Computed values

## Hf2TiC3 (Pnma)
r2SCAN results
imaginary part of the interband dielectric function at 3 eV: 13
imaginary part of the interband dielectric function at 5 eV: 8.7

## La2Ni3Si6 (Cmmm)
r2SCAN results
NN Ni–Si separation: 2.33 Å
NN La–Si separation: 3.11 Å

## Ba6PdAu2 (P21/c)
r2SCAN results
N(E_F) with SOC: 0.84 per eV per atom

## Cs3GdF6 (I4/m)
r2SCAN results
Bader partial charge averaged over Cs sites: 0.92 e
Bader partial charge averaged over Gd sites: 2.30 e
Bader partial charge averaged over F sites: -0.84 e

## LiSr2PtO6 (P21/c)
r2SCAN results
number of electrons in occupied 5d states per Pt atom: 6.8
Pt 5d-band center vs. E_F (occupied states): -5.99 eV
number of electrons in occupied 2p states per O atom: 5.0
O 2p-band center vs. E_F (occupied states): -2.13 eV

## AgAuCr2Se4 (P-6m2)
r2SCAN shifted to the HSE06 gap results
calculated offset of the absorption onset above the band gap: 0.73 eV
direct absorption onset at α = 10 μm⁻¹: 2.11 eV
589 nm absorption coefficient due to k-conserving transitions: 9.9 per μm
ideal solar cell efficiency η (thickness L = 0.5 μm, direct absorption): 13.1 %

## SrCrThN4 (P21/m)
r2SCAN results
number of electrons in occupied 2p states per N atom: 4.0
occupied N 2p band centre relative to the VBM: -2.08 eV

## Sr2Rh4GaAs3 (P-4m2)
r2SCAN results
Bader partial charge averaged over Sr sites: 1.39 e
Bader partial charge averaged over Rh sites: -0.54 e
Bader partial charge averaged over Ga sites: 0.40 e
Bader partial charge averaged over As sites: -0.33 e